{"compound": "Fe₂Mn₅S₈", "space_group": "No. 5", "method": "r2SCAN+rVV10", "E_f [eV atom⁻¹]": -0.89}
{"compound": "Sn₂InRbSe₆", "space_group": "No. 1", "method": "r2SCAN+rVV10", "E_f [eV atom⁻¹]": -0.70}
{"compound": "InAgS₂", "space_group": "No. 119", "method": "PBE", "E_f [eV atom⁻¹]": -0.27}
{"compound": "RuOF₂", "space_group": "No. 15", "method": "r2SCAN", "E_f [eV atom⁻¹]": -1.65}
{"compound": "Mg3Ni5Ga2H3", "space_group": "Pmmm", "method": "r2SCAN", "E_f [eV atom⁻¹]": -0.26}
{"compound": "CuK₂O₂", "space_group": "No. 65", "method": "r2SCAN+rVV10", "E_f [eV atom⁻¹]": -1.17}
{"compound": "EuTaO2N", "space_group": "P4/mbm", "method": "r2SCAN", "E_f [eV atom⁻¹]": -2.64}
{"compound": "ZrAl₃ZnN₅", "space_group": "No. 160", "method": "r2SCAN", "E_f [eV atom⁻¹]": -1.41}
{"compound": "TlKSe₂", "space_group": "No. 140", "method": "r2SCAN+rVV10", "E_f [eV atom⁻¹]": -0.81}
{"compound": "RhNiF₄", "space_group": "No. 12", "method": "r2SCAN+U", "E_f [eV atom⁻¹]": -1.82}
{"compound": "Fe₂₃Zr₄Hf₉", "space_group": "No. 12", "method": "r2SCAN", "E_f [eV atom⁻¹]": -0.20}
{"compound": "PtAgCl₆", "space_group": "No. 148", "method": "r2SCAN+rVV10", "E_f [eV atom⁻¹]": -0.60}
{"compound": "vacancy-ordered double perovskite Cs2ZrBr6", "space_group": "Fm-3m", "method": "r2SCAN+rVV10", "E_f [eV atom⁻¹]": -1.93, "measured": "formation enthalpy -1665 kJ/mol (298 K)"}
{"compound": "Al₄W", "space_group": "No. 8", "method": "r2SCAN", "E_f [eV atom⁻¹]": -0.15}
{"compound": "FeGe₂AsO₈", "space_group": "No. 71", "method": "r2SCAN+U", "E_f [eV atom⁻¹]": -1.68}
{"compound": "α-FeF₃", "method": "r2SCAN+rVV10", "E_f [eV atom⁻¹]": -2.64, "measured": "formation enthalpy -1041.8 kJ/mol (D0_12, 298 K)"}
{"compound": "Ba2O", "space_group": "Ibam", "method": "PBE", "E_f [eV atom⁻¹]": -1.72}
{"compound": "GeNF", "space_group": "No. 29", "method": "r2SCAN+rVV10", "E_f [eV atom⁻¹]": -1.24}
{"compound": "Ni₆Mg₂B", "space_group": "No. 225", "method": "PBE", "E_f [eV atom⁻¹]": -0.27}
{"compound": "Cs2TiCl6", "space_group": "Fm-3m", "method": "PBE", "E_f [eV atom⁻¹]": -1.90, "measured": "formation enthalpy -1797 kJ/mol"}
{"compound": "MgPb₆Ge₇O₂₁", "space_group": "No. 148", "method": "r2SCAN+rVV10", "E_f [eV atom⁻¹]": -1.79}
{"compound": "ReEuB₄", "space_group": "No. 65", "method": "r2SCAN", "E_f [eV atom⁻¹]": -0.47}
{"compound": "BaIrH7", "space_group": "Imm2", "method": "r2SCAN", "E_f [eV atom⁻¹]": -0.44}
{"compound": "CdSi₅P₅Cl₂", "space_group": "No. 156", "method": "r2SCAN+rVV10", "E_f [eV atom⁻¹]": -0.44}
{"compound": "SnTl₂Te₅", "space_group": "No. 140", "method": "r2SCAN", "E_f [eV atom⁻¹]": -0.24}
{"compound": "Au₃Ca₅", "space_group": "No. 140", "method": "r2SCAN", "E_f [eV atom⁻¹]": -0.71}
{"compound": "ZnHfGeO", "space_group": "No. 129", "method": "HSE06", "E_f [eV atom⁻¹]": -1.31}
{"compound": "GaBi₂CsO₅", "space_group": "No. 12", "method": "r2SCAN", "E_f [eV atom⁻¹]": -1.56}
{"compound": "MoZrP", "space_group": "No. 62", "method": "r2SCAN", "E_f [eV atom⁻¹]": -0.99}
{"compound": "MnBaH₃", "space_group": "No. 221", "method": "r2SCAN", "E_f [eV atom⁻¹]": -0.27}
{"compound": "EuLaO₂I₂", "space_group": "No. 51", "method": "r2SCAN", "E_f [eV atom⁻¹]": -2.77}
{"compound": "BaMn2CmO6", "space_group": "P4/mmm", "method": "r2SCAN", "E_f [eV atom⁻¹]": -2.72}